Computed values

Calculations on LaNb<sub>3</sub>O<sub>9</sub> [#176] with r²SCAN yield a calculated density of 4.12 g/cc, an energy relative to competing phases of 234 meV atom⁻¹ and a cohesive energy E<sub>c</sub> of 6.66 eV/atom.
With r2SCAN+rVV10, we obtain for ZnNb5S12 [P2/c] a calculated density of 4.23 g/cc, an energy relative to competing phases of 132 meV atom⁻¹ and a cohesive energy E<sub>c</sub> of 5.04 eV/atom.
With r2SCAN+D4, we obtain for HfMo6S14I4Br2Cl6 [C2] a calculated density of 3.91 g/cc and an energy relative to competing phases of 25 meV atom⁻¹.
With r2SCAN+U, we obtain for Mg<sub>2</sub>WO<sub>6</sub> [#15] a calculated density of 5.28 g/cc and an energy relative to competing phases of 237 meV atom⁻¹.
Calculations on La<sub>4</sub>N<sub>2</sub>F [#164] with GGA-PBEsol yield a calculated density of 6.84 g/cc, an energy relative to competing phases of 23 meV atom⁻¹ and a total DOS at the Fermi energy of 0.63 per eV per atom.
Calculations on BiMoO<sub>4</sub>Cl [#12] with r2SCAN+D4 yield a calculated density of 5.97 g/cc and an energy relative to competing phases of 69 meV atom⁻¹.
Calculations on Hf<sub>3</sub>C<sub>2</sub>N [#164] with r²SCAN yield a calculated density of 12.99 g/cc, an energy relative to competing phases of 7 meV atom⁻¹, a cohesive energy E<sub>c</sub> of 7.94 eV/atom and a total DOS at the Fermi energy of 0.15 per eV per atom.
With r²SCAN, we obtain for Au2Al3Ge [Pn-3m] a calculated density of 8.23 g/cc, an energy relative to competing phases of 89 meV atom⁻¹, a cohesive energy E<sub>c</sub> of 3.87 eV/atom and a total DOS at the Fermi energy of 0.27 per eV per atom.
Calculations on Ba<sub>3</sub>Ta<sub>2</sub>O<sub>7</sub> [#139] with r²SCAN yield a calculated density of 8.15 g/cc, a cohesive energy E<sub>c</sub> of 6.58 eV/atom and a total DOS at the Fermi energy of 0.23 per eV per atom.
Calculations on BeSnF<sub>4</sub> [#62] with r2SCAN+rVV10 yield a calculated density of 4.14 g/cc, an energy relative to competing phases of 6 meV atom⁻¹ and a cohesive energy E<sub>c</sub> of 4.80 eV/atom.
Calculations on YNiSn<sub>3</sub> [#65] with r²SCAN yield a calculated density of 7.26 g/cc, an energy relative to competing phases of 14 meV atom⁻¹, a cohesive energy E<sub>c</sub> of 4.18 eV/atom and a total DOS at the Fermi energy of 0.28 per eV per atom.
Calculations on TiRe<sub>3</sub>N<sub>2</sub> [#194] with r²SCAN yield a calculated density of 15.53 g/cc, an energy relative to competing phases of 58 meV atom⁻¹, a cohesive energy E<sub>c</sub> of 6.81 eV/atom and a total DOS at the Fermi energy of 0.27 per eV per atom.
Calculations on Ta3Ir12Ge2 [Amm2] with r²SCAN yield a calculated density of 19.16 g/cc, an energy relative to competing phases of 97 meV atom⁻¹, a cohesive energy E<sub>c</sub> of 7.40 eV/atom and a total DOS at the Fermi energy of 0.48 per eV per atom.
With r2SCAN+rVV10, we obtain for Sb<sub>4</sub>TeSe<sub>5</sub> [#10] a calculated density of 5.96 g/cc, an energy relative to competing phases of 40 meV atom⁻¹ and a cohesive energy E<sub>c</sub> of 2.93 eV/atom.
In experiments on SrGeO3 (triclinic, P-1), the density is 4.47 g/cm³ (direct density measurement). With r2SCAN+rVV10, we obtain for pseudowollastonite-type SrGeO<sub>3</sub> [#15] a calculated density of 4.39 g/cc, an energy relative to competing phases of 11 meV atom⁻¹ and a cohesive energy E<sub>c</sub> of 5.47 eV/atom.
Calculations on Na2Zn7Sn2As8 [P-4m2] with r2SCAN+rVV10 yield a calculated density of 5.33 g/cc, an energy relative to competing phases of 15 meV atom⁻¹ and a cohesive energy E<sub>c</sub> of 2.71 eV/atom.